Computed values

When Ba2SH2 (P-3m1) is calculated with PBEsol, the K_0 is 37 GPa.
We ran PBEsol on tetragonal HfMoRhZr (P4mm, tetragonal) and found that its K_0 is 179 GPa.
When monoclinic Cu2HgS4Si (Pc, monoclinic) is calculated with PBEsol, the K_0 is 82 GPa.
We ran r²SCAN on tetragonal CuRh (P4/nmm, tetragonal) and found that its K_0 is 208 GPa.
We ran PBEsol on monoclinic Ba2CdSn2Zn (C2/m, monoclinic) and found that its K_0 is 37 GPa.
We ran MACE-MPA-0 (machine-learned potential) on Mn5Al3 (Im-3m) and found that its K_0 is 108 GPa.
When Hg2Cd4SeTe5 (P3m1) is calculated with MACE-MPA-0 (machine-learned potential), the K_0 is 34 GPa.
When rhombohedral BaTe2Y (R-3m, rhombohedral) is calculated with MACE-MPA-0 (machine-learned potential), the K_0 is 45 GPa.
We ran PBEsol on cubic Au4InLa (F-43m, cubic) and found that its K_0 is 117 GPa.
We ran PET-OMat-S (machine-learned potential) on rhombohedral Al3FeYZr (R3m, rhombohedral) and found that its K_0 is 97 GPa.
When rhombohedral ordered Sn0.125Si0.875 (R3, rhombohedral) is calculated with PBEsol, the K_0 is 77 GPa.
When orthorhombic B2FeNi3 (Fmm2, orthorhombic) is calculated with PET-OMat-S (machine-learned potential) (remark: not the ground state), the K_0 is 245 GPa.
When Pd3Cu2Ag (P-3m1) is calculated with PBEsol, the K_0 is 172 GPa.
We ran PBEsol on CuZnAl4 (I41/amd) and found that its K_0 is 88 GPa.
We ran rVV10 on Ti3S4Te2 (P3m1) and found that its K_0 is 37 GPa.
We ran PBEsol on tetragonal AlHf2Pt2Sb (I-42d, tetragonal) and found that its K_0 is 152 GPa.